## YScInN$_3$ (010) (Pmmn), 7.1 Å film
DFT-HSE06 results
calculated VBM–CBM gap: 2.2 eV

## hexagonal trisodium phosphide (10$\bar{1}$0), 17.1 Å film
DFT (LDA) results
calculated VBM–CBM gap: 0.0 eV

## NiCu$_4$ (101) (I4/mmm), 7.4 Å film
DFT-HSE06 results
calculated VBM–CBM gap: 0.0 eV
experiment: bulk Cu0.8Ni0.2 (alloy): band gap 0 eV (metallic, no gap)

## Al$_2$CS (I$\bar{4}$2d)
DFT-HSE06 results
calculated VBM–CBM gap: 2.5 eV

## Ge4Se3Te (P21/m), sheet, 2 layers
HSE12s results
calculated VBM–CBM gap: 1.5 eV

## La$_2$NiAgZn (P2$_1$/m)
HISS+SOC results
calculated VBM–CBM gap: 0.0 eV

## AuSn$_5$Sb$_4$ (100) (I4/mmm), 4.2 Å film
DFT-HSE06 results
calculated VBM–CBM gap: 0.0 eV

## YScSe$_2$ (11$\bar{2}$0) (R3m), 5.7 Å film
DFT (LDA) results
calculated VBM–CBM gap: 0.0 eV

## Pb$_4$SnSe$_5$ (110) (C2/m), 8.1 Å film
HISS+SOC results
calculated VBM–CBM gap: 1.4 eV

## W$_7$Ag (010) (Cmmm), 6.6 Å film
DFT-HSE06 results
calculated VBM–CBM gap: 0.0 eV

## Au$_3$TaSe$_3$S (R3m)
DFT-HSE06 results
calculated VBM–CBM gap: 1.2 eV

## InSn (Pmmn)
DFT (LDA) results
calculated VBM–CBM gap: 0.0 eV
experiment: InSn (phase not stated): band gap 0 eV (a metal, no gap)

## AuCuSn$_2$ (R$\bar{3}$)
DFT-HSE06 results
calculated VBM–CBM gap: 0.0 eV

## HfNbTi$_2$C$_4$ (010) (Cm), 6.3 Å film
rev-vdW-DF2 results
calculated VBM–CBM gap: 0.0 eV

## Mo$_6$Cr$_7$ (10$\bar{1}$1) (R$\bar{3}$m), 12.3 Å film
HISS results
calculated VBM–CBM gap: 0.0 eV

## WRu$_2$Si, (110)-oriented slab, about 8 Å thick (on the ordered crystal's own axes), with Ni for the outermost Ru
DFT-r2SCAN results
calculated VBM–CBM gap: 0.0 eV

## AgZnGa, (11$\bar{2}$0)-oriented slab, about 9 Å thick
BEEF-vdW results
calculated VBM–CBM gap: 0.0 eV

## Ni$_8$Sb (100) (I4/mmm), 11.3 Å film
HSE12s results
calculated VBM–CBM gap: 0.0 eV

## Ti$_5$V$_3$N$_2$ (I4/mmm)
DFT-HSE06 results
calculated VBM–CBM gap: 0.0 eV

## Ga2NP, (110) film, about 9 Å thick (on the ordered crystal's own axes), with Sb for the outermost P
sX-LDA results
calculated VBM–CBM gap: 1.8 eV

## Ti6MoCo5 (Cmmm)
HISS results
calculated VBM–CBM gap: 0.0 eV

## SrMg2Zn2 (I4/mmm), (100) surface, 6.6 Å film
DFT-HSE06 results
calculated VBM–CBM gap: 0.0 eV

## Ir$_3$Cu$_2$ (R$\bar{3}$m)
DFT-HSE06 results
calculated VBM–CBM gap: 0.0 eV

## InGa$_4$Bi, (11$\bar{2}$0)-oriented slab, about 7 Å thick, with Zn for the outermost Ga
DFT-HSE06 results
calculated VBM–CBM gap: 0.0 eV

## KCuO$_2$ (potassium cuprate(III)), (100)-oriented slab, about 9 Å thick
HISS results
calculated VBM–CBM gap: 3.2 eV

## InAlS$_2$Se (Cmc2$_1$)
HSE06+D3 results
calculated VBM–CBM gap: 2.7 eV

## V$_8$Sn, (101)-oriented slab, about 12 Å thick ({310} on the underlying cubic axes), with Ge for the outermost Sn
DFT-HSE06 results
calculated VBM–CBM gap: 0.0 eV

## ScZrBi (001) (P4/nmm), 7.9 Å film
SCAN+rVV10 results
calculated VBM–CBM gap: 0.0 eV

## MoCr (311) (Fd$\bar{3}$m), 5.4 Å film
mBEEF results
calculated VBM–CBM gap: 0.0 eV

## Ti$_2$Ni$_2$Al (P4/mbm)
HSEsol results
calculated VBM–CBM gap: 0.0 eV

## Sc2Te3 (C2/c), (010) surface, 18.3 Å film
DFT-HSE06 results
calculated VBM–CBM gap: 1.0 eV

## Co3Al4 (R3m), (11-20) surface, 4.1 Å film
HISS results
calculated VBM–CBM gap: 0.0 eV